[LAK on r2SCAN geometries] β-Ga2O3:W (C2/m) with [W] = 3.2×10²¹ cm⁻³ (8.33% of the Ga sites), periodically repeated neutral dopants, site with 6 O neighbors and point symmetry m, r2SCAN lattice constants of the pristine host, no SOC (remark: not checked against measurements): mean energy of the minority-spin W d level in the conduction band (above the valence band edge) = 6.66 eV, bottom of the minority-spin W d level in the conduction band (above the valence band edge) = 6.15 eV, top of the minority-spin W d level in the conduction band (above the valence band edge) = 7.27 eV, occupation of the minority-spin W d state in the CB = 0.0 %, share on W of the minority-spin W d level in the conduction band = 59 %
[r2SCAN] InGaZnO4 in the R3m structure with 25% W occupancy of the In positions (dopant density 3.1×10²¹ cm⁻³), crystalline, Ga and Zn in distinct layers, ordered neutral dopants, lattice constants fixed at pristine r2SCAN values, SOC neglected (remark: not checked against measurements; dopant states pin the Fermi level, so the carrier count is an estimate): mean energy of the minority-spin W d level in the conduction band (above the valence band edge) = 5.11 eV, bottom of the minority-spin W d level in the conduction band (above the valence band edge) = 4.42 eV, top of the minority-spin W d level in the conduction band (above the valence band edge) = 5.72 eV, occupation of the minority-spin W d state in the CB = 0.0 %, share on W of the minority-spin W d level in the conduction band = 56 %